Q: What does r²SCAN+rVV10 give for the reaction Ge-S + NH3 → Ge-NH2 + H-S of one molecule with one Ge-S bond in amorphous phase of GeS2 (at one 2.23 Å bond picked as typical, with the attacked Ge bonded to 4 S, and the leaving S to 2 Ge at an angle of 109° to the bond, in the product) (remark: a learned potential made the glass; other bonds change too)?
A: The distance from the attacked Ge to the leaving S is 3.60 Å, the distance from the attacked Ge to the molecule's N is 1.93 Å, the distance from the molecule's N to the transferred H is 3.78 Å and the distance from the leaving S to the transferred H is 1.35 Å.